We ran DFT-r2SCAN on monoclinic Zn₄BeSe₂Te₃ (Cm) (remark: without LO-TO splitting) and found that its highest zone-center phonon is 470 cm⁻¹.